epsilon-indium sulfide, Br incorporated on the S sublattice, 1 in 18 | DFT-r2SCAN | substitution energy: 0.44 eV